Calculated properties

At the LAK ΔSCF on r2SCAN geometries level, an O atom (neighbours Ga at 1.85 Å (which has 4 O), Ga at 1.90 Å (4 O), Ga at 1.91 Å (5 O); 2.31 Å from the defect) at an O vacancy with one H 2.1 Å away (charge -1; as H on metal; the missing O was bonded to 3 Ga; the metals nearest to the vacant site are Ga at 1.5 Å, Ga at 1.7 Å, Ga at 2.5 Å, Ga at 3.5 Å and Zn at 3.5 Å) in amorphous Ga-Zn oxide (Ga:Zn = 5:1) (remark: not checked against measurements; a learned potential made the glass; metals trap two of the electrons; without the cell's charged background, about 0.2 eV higher per unit of positive charge) shows a core-level O 1s binding-energy shift (relative to its element's mean in the defect-free film) of -0.59 eV. According to HSE06 ΔSCF on r2SCAN geometries, a defect pair of a vacancy on the oxygen sublattice and substitutional boron on the magnesium site (V$_{O}$–B$_{Mg}$) in rock-salt MgO (charge +3, atom: O with 1 B at 1.41 Å and 4 Mg at 2.18 to 2.26 Å, 1.4 Å from the defect) (remark: such values missed their lab check) has a core-level O 1s binding-energy shift (relative to the perfect crystal) of 3.17 eV. According to HSE06 ΔSCF on r2SCAN geometries, an O atom (neighbours Zn at 1.86 Å (which has 3 O), Zn at 1.93 Å (4 O), Zn at 1.94 Å (4 O); 3.38 Å from the defect) at an O vacancy with one H 3.9 Å away (charge -1; as H on metal; the missing O was bonded to 2 In and 1 Zn; the metals nearest to the vacant site are Ga at 1.1 Å, Zn at 1.8 Å, Zn at 2.0 Å, In at 3.3 Å and Zn at 3.4 Å) in amorphous oxide with a metal composition of In:Ga:Zn = 3:1:1 (remark: not checked against measurements; a learned potential made the glass; it may ionize in a larger cell; metals trap two of the electrons, and in HSE06 such forms are almost never as stable as charge +1; without the cell's charged background, about 0.2 eV higher per unit of positive charge) has a core-level O 1s binding-energy shift (relative to its element's mean in the defect-free film) of -0.62 eV. According to HSE06 ΔSCF on r2SCAN geometries, an O atom (neighbours Ga at 1.83 Å (which has 4 O), Zn at 1.92 Å (4 O), Zn at 2.00 Å (3 O); 3.23 Å from the defect) at an O vacancy (charge 0; the missing O was bonded to 4 Zn; nearest metals Zn at 1.8 Å, Zn at 1.8 Å, Zn at 1.9 Å, Zn at 3.0 Å and Ga at 3.3 Å) in amorphous gallium-zinc oxide (1:1 Ga:Zn) (remark: not checked against measurements; a learned potential made the glass) has a core-level O 1s binding-energy shift (relative to its element's mean in the defect-free film) of -0.73 eV. At the r2SCAN ΔSCF on HSE06 geometries level, an O atom (bonded to 2 Si at 1.63 to 1.65 Å with an angle of 124°; 2.6 Å from the defect's centre; 5.9 Å into the amorphous SiO2 from the interface) at an O vacancy (charge 0; 3.4 Å into the amorphous SiO2 from the interface) in a stack of SiO2 on Si(110) (remark: atoms' shifts narrowly missed their lab check; one small model of the interface) shows a core-level O 1s binding-energy shift (relative to the same atom without the defect) of -0.35 eV. According to LAK ΔSCF on r2SCAN geometries, an O atom (of a hydroxyl; neighbours Zn at 2.02 Å (which has 4 O), In at 2.18 Å (6 O), In at 2.37 Å (6 O); H at 0.992 Å; 0.99 Å from the defect) at interstitial H (charge +1; as a hydroxyl; nearest metals Zn at 2.4 Å, In at 2.6 Å, In at 2.7 Å, In at 3.0 Å and In at 3.1 Å) in amorphous indium-zinc oxide (5:1 In:Zn) (remark: a learned potential made the glass; without the cell's charged background, about 0.2 eV higher per unit of positive charge) has a core-level O 1s binding-energy shift (relative to its element's mean in the defect-free film) of 1.57 eV. At the LAK ΔSCF on r2SCAN geometries level, an O atom (of a hydroxyl; neighbours Zn at 1.96 Å (which has 4 O), Zn at 2.00 Å (5 O), In at 2.20 Å (6 O); H at 0.993 Å; 0.99 Å from the defect) at two interstitial H from a split H2 (charge 0; as one H on metal and a hydroxyl; the metals nearest to either H are Zn at 1.6 Å, Zn at 2.4 Å, Zn at 2.4 Å, Zn at 2.5 Å and In at 2.6 Å) in amorphous In-Zn oxide (In:Zn = 1:2) (remark: a learned potential made the glass) shows a core-level O 1s binding-energy shift (relative to its element's mean in the defect-free film) of 1.68 eV. At the PBEsol ΔSCF on r2SCAN+rVV10 geometries level, an O atom (in C2H7O3Sn; bonded to H and Sn) of the adsorbed product of the step O-Sn(OMe)3* + H2O → O-Sn(OH)(OMe)2* + MeOH (earlier: Sn(OMe)4 monomer binds at O-H and loses OMe as MeOH) on hydroxylated (0001) slab of wurtzite ZnO (bridging OH: 5.6 nm⁻²) (areal coverage of 0.92 per square nanometer) (remark: not checked against measurements; the slab has an unscreened polarization field; the product may have lower forms) shows a core-level O 1s binding-energy shift (relative to O bonded to 2 H in gaseous H2O) of -5.00 eV. According to LAK ΔSCF on r2SCAN geometries, an O atom (neighbours Zn at 1.94 Å (which has 4 O), Zn at 1.95 Å (3 O), Zn at 2.02 Å (4 O), Zn at 2.11 Å (4 O); 3.54 Å from the defect) at an O vacancy holding one H (charge -1; as H on metal; the missing O was bonded to 1 In and 3 Zn; nearest metals Zn at 1.9 Å, Zn at 2.0 Å, Zn at 2.1 Å, In at 2.6 Å and Zn at 3.1 Å) in amorphous In-Zn oxide (In:Zn = 1:5) (remark: not checked against measurements; a learned potential made the glass; metals trap two of the electrons, and in HSE06 such forms are almost never as stable as charge +1; without the cell's charged background, about 0.2 eV higher per unit of positive charge) has a core-level O 1s binding-energy shift (relative to its element's mean in the defect-free film) of -0.30 eV. At the PBEsol ΔSCF on HSE06 geometries level, an O atom (bonded to 4 Zr at 2.07 to 2.78 Å; 3.1 Å from the defect's centre; 5.9 Å into the amorphous ZrO2 from the other interface) at an O vacancy (charge +2; 5.7 Å into the amorphous ZrO2 from the interface) in a stack of a-ZrO$_2$/a-Al$_2$O$_3$ stack (remark: atoms' shifts narrowly missed their lab check; one small model of the interface; includes a wider rearrangement of the stack) shows a core-level O 1s binding-energy shift (relative to the same atom without the defect) of 0.70 eV, an initial-state part of the O 1s shift (relative to the same atom without the defect) of 0.64 eV and a final-state (screening) part of the O 1s shift (relative to the same atom without the defect) of 0.06 eV. According to HSE06 ΔSCF on r2SCAN geometries, a defect pair of substitutional zirconium on the aluminum site and substitutional hafnium on the aluminum site (Zr$_{Al}$–Hf$_{Al}$) in α-Al$_2$O$_3$ (R-3c, No. 167) (charge 0, atom: O with 2 Al at 1.83 to 1.84 Å, 1 Hf at 2.15 Å and 1 Zr at 2.19 Å, 2.1 Å from the defect) (remark: such values missed their lab check) has a core-level O 1s binding-energy shift (relative to the perfect crystal) of -0.36 eV. According to r2SCAN ΔSCF on HSE06 geometries, an O atom (bonded to 2 Si at 1.60 to 1.62 Å with an angle of 123°; 5.4 Å from the defect's centre; 3.3 Å into the amorphous SiO2 from the other interface) at interstitial H (charge -1; 3.5 Å into the amorphous SiO2 from the interface) in a stack of nitrided SiO2 on 4H-SiC(11-20) (remark: atoms' shifts narrowly missed their lab check; one small model of the interface) has a core-level O 1s binding-energy shift (relative to the same atom without the defect) of -0.52 eV. At the PBEsol ΔSCF on HSE06 geometries level, an O atom (bonded to 1 Si at 1.63 Å and 2 Hf at 2.10 to 2.40 Å; 2.3 Å from the defect's centre; 0.3 Å into the amorphous HfO2 from the SiO2/HfO2 interface nearest the channel's upper face) at an O vacancy (charge 0; 0.9 Å into the amorphous HfO2 from the SiO2/HfO2 interface nearest the channel's upper face) in a stack of (110) silicon with HfO$_2$ over an interlayer of SiO$_2$ (remark: atoms' shifts narrowly missed their lab check; one small model of the interface) shows a core-level O 1s binding-energy shift (relative to the same atom without the defect) of 0.35 eV, an initial-state part of the O 1s shift (relative to the same atom without the defect) of 0.48 eV and a final-state (screening) part of the O 1s shift (relative to the same atom without the defect) of -0.13 eV. According to r2SCAN ΔSCF, an O atom (of a hydroxyl; neighbours Ga at 1.91 Å (which has 4 O), Ga at 2.12 Å (5 O); H at 0.967 Å; 0.97 Å from the defect) at interstitial H (charge -1; as a hydroxyl; nearest metals Ga at 2.6 Å, Ga at 2.7 Å, In at 2.9 Å, Ga at 3.0 Å and Ga at 3.4 Å) in amorphous InGaZnO4 (remark: a learned potential made the glass; metals trap two of the electrons, and in HSE06 such forms are almost never as stable as charge +1; includes a lasting rearrangement of the glass; without the cell's charged background, about 0.2 eV higher per unit of positive charge) has a core-level O 1s binding-energy shift (relative to its element's mean in the defect-free film) of 1.32 eV. According to HSE06 ΔSCF on r2SCAN geometries, an O atom (neighbours Zn at 1.98 Å (which has 4 O), Zn at 2.00 Å (4 O), Zn at 2.16 Å (4 O), In at 2.20 Å (5 O); 1.61 Å from the defect) at an O vacancy (charge +2; the missing O was bonded to 1 In and 3 Zn; nearest metals Zn at 1.8 Å, Zn at 2.0 Å, In at 2.7 Å, Zn at 2.7 Å and In at 3.3 Å) in amorphous indium-zinc oxide (2:1 In:Zn) (remark: not checked against measurements; a learned potential made the glass; without the cell's charged background, about 0.2 eV higher per unit of positive charge) has a core-level O 1s binding-energy shift (relative to its element's mean in the defect-free film) of 0.75 eV. At the LAK ΔSCF on r2SCAN geometries level, an O atom (neighbours Zn at 1.89 Å (which has 4 O), Zn at 1.89 Å (4 O), Zn at 1.94 Å (4 O); 2.55 Å from the defect) at interstitial H (charge -1; as H on metal; nearest metals Zn at 1.6 Å, Zn at 1.7 Å, Zn at 2.4 Å, Zn at 2.4 Å and Zn at 3.0 Å) in amorphous Ga-Zn oxide (Ga:Zn = 1:5) (remark: not checked against measurements; a learned potential made the glass; usually not the lowest form at this charge; without the cell's charged background, about 0.2 eV higher per unit of positive charge) shows a core-level O 1s binding-energy shift (relative to its element's mean in the defect-free film) of -1.03 eV. At the r2SCAN ΔSCF level, an O atom (neighbours In at 2.12 Å (which has 4 O), In at 2.15 Å (6 O), In at 2.32 Å (6 O), In at 2.35 Å (6 O); 3.56 Å from the defect) at interstitial H (charge -1; as H on metal; nearest metals In at 2.0 Å, In at 2.1 Å, In at 2.4 Å, In at 2.8 Å and In at 3.3 Å) in amorphous In$_2$O$_3$ (remark: not checked against measurements; a learned potential made the glass; usually not the lowest form at this charge; without the cell's charged background, about 0.2 eV higher per unit of positive charge) shows a core-level O 1s binding-energy shift (relative to its element's mean in the defect-free film) of 0.01 eV. At the HSE06 ΔSCF on r2SCAN+rVV10 geometries level, an O atom (in C4H10O2Sb; bonded to C and Sb; one of 2 alike) of the adsorbed product of the step N-H* + Sb(OEt)3 → N-Sb(OEt)2* + EtOH on NH$_2$/NH-terminated β-Si$_3$N$_4$(0001) with 6.0 NH$_2$ nm⁻² and 6.0 NH nm⁻² (areal coverage of 0.67 per square nanometer) (remark: not checked against measurements; the product may have lower forms; less sure, as electrons probably drifted into a level that the hole pulls down) shows a core-level O 1s binding-energy shift (relative to O bonded to C and Sb in gaseous Sb(OEt)3) of -1.66 eV. At the LAK ΔSCF on r2SCAN geometries level, an O atom (neighbours Ga at 1.78 Å (which has 4 O), Ga at 1.79 Å (4 O); 3.12 Å from the defect) at an O vacancy (charge +2; the missing O was bonded to 2 In and 1 Ga; nearest metals In at 2.2 Å, In at 2.3 Å, Ga at 2.8 Å, Ga at 3.3 Å and Ga at 3.5 Å) in amorphous indium-gallium oxide (1:2 In:Ga) (remark: not checked against measurements; a learned potential made the glass; includes a lasting rearrangement of the glass; without the cell's charged background, about 0.2 eV higher per unit of positive charge) shows a core-level O 1s binding-energy shift (relative to its element's mean in the defect-free film) of -0.46 eV. At the HSE06 ΔSCF on r2SCAN geometries level, an O atom (of a hydroxyl; neighbours Ga at 1.98 Å (which has 3 O), Ga at 2.14 Å (5 O), In at 2.26 Å (5 O); H at 0.973 Å; 0.97 Å from the defect) at interstitial H (charge -1; as a hydroxyl; nearest metals Ga at 2.4 Å, Ga at 2.7 Å, Ga at 2.7 Å, Zn at 2.7 Å and Zn at 2.7 Å) in amorphous oxide with a metal composition of In:Ga:Zn = 1:3:2 (remark: a learned potential made the glass; metals trap two of the electrons, and in HSE06 such forms are almost never as stable as charge +1; includes a lasting rearrangement of the glass; without the cell's charged background, about 0.2 eV higher per unit of positive charge) shows a core-level O 1s binding-energy shift (relative to its element's mean in the defect-free film) of 1.58 eV. At the HSE06 ΔSCF on r2SCAN geometries level, Al on Ti's site next to Mg on Ti's site in rutile TiO2 (P42/mnm) (charge -3, atom: O with 1 Ti at 1.79 Å, 1 Al at 1.87 Å and 1 Mg at 2.03 Å, 1.9 Å from the defect) (remark: such values missed their lab check) shows a core-level O 1s binding-energy shift (relative to the perfect crystal) of -0.29 eV. At the PBEsol ΔSCF on HSE06 geometries level, an O atom (bonded to 1 Zn at 1.95 Å, 1 Ga at 1.97 Å and 1 In at 2.21 Å; 2.9 Å from the defect's centre; 5.4 Å into the amorphous InGaZnO4 from the interface) at interstitial O (charge -2; 6.4 Å into the amorphous InGaZnO4 from the interface) in a stack of a-Al$_2$O$_3$/a-InGaZnO$_4$ stack (remark: atoms' shifts narrowly missed their lab check; one small model of the interface; includes a wider rearrangement of the stack) shows a core-level O 1s binding-energy shift (relative to the same atom without the defect) of -0.76 eV, an initial-state part of the O 1s shift (relative to the same atom without the defect) of -0.70 eV and a final-state (screening) part of the O 1s shift (relative to the same atom without the defect) of -0.06 eV. According to PBEsol ΔSCF on HSE06 geometries, an O atom (bonded to 3 Al at 1.80 to 2.09 Å; 3.9 Å from the defect's centre; 2.7 Å into the amorphous Al2O3 from the interface) at interstitial H (charge +1; 0.1 Å into the amorphous Al2O3 from the interface) in a stack of a-Al$_2$O$_3$/a-SiO$_2$ stack (remark: atoms' shifts narrowly missed their lab check; one small model of the interface; includes a wider rearrangement of the stack) has a core-level O 1s binding-energy shift (relative to the mean line inside the amorphous Al2O3 without the defect) of 0.56 eV, an initial-state part of the O 1s shift (relative to the mean line inside the amorphous Al2O3 without the defect) of 0.76 eV and a final-state (screening) part of the O 1s shift (relative to the mean line inside the amorphous Al2O3 without the defect) of -0.20 eV. According to HSE06 ΔSCF on r2SCAN geometries, Sr on Zr's site next to interstitial H in monoclinic ZrO2 (P21/c) (charge -1, atom: O with 1 H at 0.98 Å, 2 Zr at 2.18 Å, 1 Sr at 2.45 Å and 1 O at 2.55 Å, 1.0 Å from the defect) (remark: such values missed their lab check) has a core-level O 1s binding-energy shift (relative to the same site in the perfect crystal) of 1.52 eV and a core-level O 1s binding-energy shift (relative to the mean over O's sites in the perfect crystal) of 1.27 eV. According to r2SCAN ΔSCF on HSE06 geometries, an O atom (bonded to 1 Si at 1.63 Å and 2 In at 2.19 to 2.44 Å; 3.4 Å from the defect's centre; 1.8 Å into the amorphous InGaZnO4 from the interface) at an O vacancy with added N (charge -1; 1.3 Å into the amorphous InGaZnO4 from the interface) in a stack of a-SiO$_2$/a-InGaZnO$_4$ stack (remark: atoms' shifts narrowly missed their lab check; one small model of the interface) has a core-level O 1s binding-energy shift (relative to the same atom without the defect) of -0.55 eV. According to HSE06 ΔSCF on r2SCAN+rVV10 geometries, an O atom (bonded to C and Al; accepting an H bond from N) of intact adsorbed AlMe2(OiPr) on NH$_2$/H-terminated Si(100)-(2×1) (one of each per dimer, all NH$_2$ on the same side of the dimer row) (areal coverage of 0.85 per square nanometer) (remark: not checked against measurements) has a core-level O 1s binding-energy shift (relative to O bonded to C and Al in gaseous AlMe2(OiPr)) of -2.13 eV. According to r2SCAN ΔSCF, an O atom (of a hydroxyl; neighbours Zn at 2.03 Å (which has 5 O), Zn at 2.06 Å (4 O), In at 2.33 Å (6 O); H at 0.997 Å; 1.0 Å from the defect) at interstitial H (charge +1; as a hydroxyl; nearest metals Zn at 2.4 Å, In at 2.5 Å, Zn at 2.5 Å, In at 2.6 Å and Zn at 2.7 Å) in amorphous oxide with a metal composition of In:Ga:Zn = 1:1:4 (remark: a learned potential made the glass; includes a lasting rearrangement of the glass; without the cell's charged background, about 0.2 eV higher per unit of positive charge) has a core-level O 1s binding-energy shift (relative to its element's mean in the defect-free film) of 0.63 eV. According to PBEsol ΔSCF on r2SCAN geometries, an O atom (bonded to 2 Si at 1.65 Å with an angle of 123°; 2.9 Å from the defect's centre; 3.3 Å into the amorphous SiO2 from the electrode's outer plane) at C on O's site (1.4 Å outside the electrode's outer plane) in a stack of Mo(110)/a-SiO$_2$/Mo(110) stack with 1.8 extra O atoms per nm² (remark: atoms' shifts narrowly missed their lab check; one small model of the interface; the stack has a lower, rebuilt form; the shift's zero is unsure by a few tenths of an eV) has a core-level O 1s binding-energy shift (relative to the mean line 3 to 5.5 Å from the metal in the amorphous SiO2 without the defect) of -0.75 eV, an initial-state part of the O 1s shift (relative to the mean line 3 to 5.5 Å from the metal in the amorphous SiO2 without the defect) of 0.02 eV and a final-state (screening) part of the O 1s shift (relative to the mean line 3 to 5.5 Å from the metal in the amorphous SiO2 without the defect) of -0.77 eV. At the HSE06 ΔSCF on r2SCAN geometries level, an O atom (neighbours Ga at 1.83 Å (which has 4 O), Ga at 1.86 Å (4 O), In at 2.15 Å (6 O)) in amorphous indium-gallium oxide (1:5 In:Ga) (quenched, defect-free, sample ID 6) (remark: not checked against measurements; a learned potential made the glass) shows a core-level O 1s binding-energy shift (relative to its element's mean in the defect-free film) of 0.21 eV. At the HSE06 ΔSCF on r2SCAN geometries level, an O atom (neighbours Zn at 1.92 Å (which has 3 O), Zn at 2.01 Å (4 O), Zn at 2.05 Å (4 O), Zn at 2.07 Å (6 O); 2.24 Å from the defect) at an O vacancy with one H 3.2 Å away (charge -1; as H on metal; the missing O was bonded to 4 Zn; the metals nearest to the vacant site are Zn at 1.5 Å, Zn at 1.6 Å, Zn at 2.0 Å, Zn at 2.7 Å and Zn at 3.2 Å) in amorphous In-Zn oxide (In:Zn = 1:3) (remark: not checked against measurements; a learned potential made the glass; it may ionize in a larger cell; metals trap two of the electrons, and in HSE06 such forms are almost never as stable as charge +1; without the cell's charged background, about 0.2 eV higher per unit of positive charge) shows a core-level O 1s binding-energy shift (relative to its element's mean in the defect-free film) of -0.69 eV. According to PBEsol ΔSCF on r2SCAN+rVV10 geometries, an O atom (in C3H8O3V; bonded to V; accepting an H bond from O) of the adsorbed product of the step O-VO(OiPr)2* + H2O → O-VO(OH)(OiPr)* + iPrOH (earlier: VO(OiPr)3 binds at O-H and loses OiPr as iPrOH) on α-cristobalite SiO$_2$(101) slab with single (Q3) silanols at a coverage of 4.9 nm⁻² (areal coverage of 0.61 per square nanometer) (remark: not checked against measurements; the product may have lower forms) has a core-level O 1s binding-energy shift (relative to O bonded to V in gaseous VO(OiPr)3) of 0.44 eV. At the r2SCAN ΔSCF level, an O atom (neighbours In at 2.11 Å (which has 4 O), In at 2.16 Å (5 O), In at 2.30 Å (5 O), In at 2.42 Å (6 O)) in amorphous In-Ga-Zn oxide (In:Ga:Zn = 10:1:1) (defect-free, quenched sample 6) (remark: not checked against measurements; a learned potential made the glass) shows a core-level O 1s binding-energy shift (relative to its element's mean in the defect-free film) of 0.42 eV.